DFT results

Compound, System, Theory, Remark, Result
second transition state in the aqueous cleavage of the Si-Si bond of SiH2(OH)-Si(SiH3)2GeH3 (a cluster model of SiGe) by F⁻, "3 further explicit waters, etchant at 1 mol/L, associative path; at this point: Si-Si breaks", ωB97M-V/SMD//B3LYP-D4, the vibrations don't confirm a saddle, Si-Si WBO (bond to leaving group) 0.59; IAO partial charge of the central Si 1.19 e; leaving Si atom charge (IAO) -0.31 e
intermediate in the aqueous oxidation of the Si-Si bond of SiH2(OH)-SiH2F (a cluster model of silicon) by peracetic acid, "3 further explicit waters, etchant at 1 mol/L, multistep oxidation; at this point: with the bond whole", ωB97M-V/SMD//B3LYP-D4, -, Si-Si WBO (bond to leaving group) 0.92; IAO partial charge of the central Si 0.77 e; leaving Si atom charge (IAO) 0.89 e
"second transition state in the aqueous oxidation of the Si-Si bond of Si(OH)F-Si on an edge of a ten-atom cage cut from silicon and capped with H, as on a (100) face (a cluster model of silicon) by peracetic acid", "3 further explicit waters, etchant at 1 mol/L, multistep oxidation; at this point: Si-O forms, Si-Si breaks, O-O breaks and H transfer", ωB97M-V/SMD//B3LYP-D4, -, Si-Si WBO (bond to leaving group) 0.72; IAO partial charge of the central Si 1.25 e; leaving Si atom charge (IAO) -0.01 e
first intermediate in the aqueous cleavage of the Si-Si bond of Si(SiH3)F2-SiH3 (a cluster model of silicon) by water (helped by F⁻), "3 further explicit waters, etchant at 1 mol/L, associative path; at this point: adduct", ωB97M-V/SMD//B3LYP-D4, -, Si-Si WBO (bond to leaving group) 0.91; IAO partial charge of the central Si 1.17 e; leaving Si atom charge (IAO) 0.31 e; WBI of the newly formed Si–O bond 0.66
intermediate in the aqueous oxidation of the Si-Si bond of Si(SiH3)(SnH3)(OH)-SiH3 (a cluster model of SiGeSn) by HO2⁻, "3 further explicit waters, etchant at 1 mol/L, multistep oxidation; at this point: with the bond whole", ωB97M-V/SMD//B3LYP-D4, -, Si-Si WBO (bond to leaving group) 0.93; IAO partial charge of the central Si 0.41 e; leaving Si atom charge (IAO) 0.48 e
the transition state in the aqueous cleavage of the Si-Si bond of SiH2(SiH3)-SiH3 (a cluster model of silicon) by two HF, "3 further explicit waters, etchant at 1 mol/L, its parts already together, direct path with no adduct; at this point: Si-F forms, Si-Si breaks and 5 H transfers", ωB97M-V/SMD//B3LYP-D4, -, Si-Si WBO (bond to leaving group) 0.21; IAO partial charge of the central Si 0.80 e; leaving Si atom charge (IAO) -0.06 e; forming-bond Si–F Wiberg index 0.52
the third transition state in the aqueous oxidation of the Si-Si bond of SiH2(OH)-SiH2OH (a cluster model of silicon) by H2O2, "3 further explicit waters, etchant at 1 mol/L, multistep oxidation; at this point: 2 Si-O bonds form, Si-Si breaks, O-O breaks and 2 H transfers", ωB97M-V/SMD//B3LYP-D4, -, Si-Si WBO (bond to leaving group) 0.67; IAO partial charge of the central Si 0.91 e; leaving Si atom charge (IAO) 0.89 e; forming-bond Si–O Wiberg index 0.10
first intermediate in the aqueous cleavage of the Si-Si bond of Si(OH)3-SiH3 (a cluster model of silicon) by OH⁻, "2 further explicit waters, etchant at 1 mol/L, associative path; at this point: adduct", ωB97M-V/SMD//B3LYP-D4, -, Si-Si WBO (bond to leaving group) 0.84; IAO partial charge of the central Si 1.55 e; leaving Si atom charge (IAO) 0.21 e
first intermediate in the aqueous cleavage of the Si-Si bond of SiH2(OH)-Si(SiH3)(GeH3)2 (a cluster model of SiGe) by HF, "3 further explicit waters, etchant at 1 mol/L, associative path; at this point: adduct", ωB97M-V/SMD//B3LYP-D4, -, Si-Si WBO (bond to leaving group) 0.89; IAO partial charge of the central Si 1.00 e; leaving Si atom charge (IAO) -0.15 e; WBI of the newly formed Si–F bond 0.36
the intermediate in the aqueous oxidation of the Si-Si bond of Si(SiH3)2(OH)-SiH3 (a cluster model of silicon) by HO2⁻, "6 further explicit waters, etchant at 1 mol/L, multistep oxidation; at this point: adduct", ωB97M-V/SMD//B3LYP-D4, -, Si-Si WBO (bond to leaving group) 0.93; IAO partial charge of the central Si 0.70 e; leaving Si atom charge (IAO) 0.32 e
first transition state in the aqueous cleavage of the Si-Si bond of SiH2(OH)-SiH2BH3⁻ (a cluster model of boron-doped silicon) by OH⁻, "3 further explicit waters, etchant at 1 mol/L, associative path; at this point: Si-O forms and H transfer", ωB97M-V/SMD//B3LYP-D4, continuum solvation is poor at so high a charge, Si-Si WBO (bond to leaving group) 0.97; IAO partial charge of the central Si 0.81 e; leaving Si atom charge (IAO) 0.29 e; forming-bond Si–O Wiberg index 0.10
second transition state in the aqueous cleavage of the Si-Si bond of Si(SiH3)(OH)F-SiH3 (a cluster model of silicon) by OH⁻, "3 further explicit waters, etchant at 1 mol/L, associative path; at this point: Si-Si breaks", ωB97M-V/SMD//B3LYP-D4, -, Si-Si WBO (bond to leaving group) 0.24; IAO partial charge of the central Si 1.50 e; leaving Si atom charge (IAO) -0.23 e
first transition state in the aqueous cleavage of the Si-Si bond of Si(OH)3-SiH3 (a cluster model of silicon) by HF, "4 further explicit waters, etchant at 1 mol/L, associative path; at this point: Si-F forms", ωB97M-V/SMD//B3LYP-D4, -, Si-Si WBO (bond to leaving group) 0.90; IAO partial charge of the central Si 1.53 e; leaving Si atom charge (IAO) 0.31 e; forming-bond Si–F Wiberg index 0.18
first intermediate in the aqueous cleavage of the Si-Si bond of Si(OSiH3)2(SiH3)-SiH3 (a cluster model of silicon under its native oxide) by F⁻, "3 further explicit waters, etchant at 1 mol/L, associative path; at this point: adduct", ωB97M-V/SMD//B3LYP-D4, -, Si-Si WBO (bond to leaving group) 0.91; IAO partial charge of the central Si 1.10 e; leaving Si atom charge (IAO) 0.31 e; WBI of the newly formed Si–F bond 0.36
the first transition state in the aqueous oxidation of the Si-Si bond of Si(OH)3-SiH3 (a cluster model of silicon) by H2O2 with NH3, "3 further explicit waters, etchant at 1 mol/L, its parts already together, multistep oxidation; at this point: Si-O forms", ωB97M-V/SMD//B3LYP-D4, -, Si-Si WBO (bond to leaving group) 0.89; IAO partial charge of the central Si 1.51 e; leaving Si atom charge (IAO) 0.30 e; forming-bond Si–O Wiberg index 0.21
second transition state in the aqueous cleavage of the Si-Si bond of Si(SiH3)(OH)2-SiH3 (a cluster model of silicon) by HF2⁻, "3 further explicit waters, etchant at 1 mol/L, associative path; at this point: Si-Si breaks", ωB97M-V/SMD//B3LYP-D4, -, Si-Si WBO (bond to leaving group) 0.21; IAO partial charge of the central Si 1.49 e; leaving Si atom charge (IAO) -0.24 e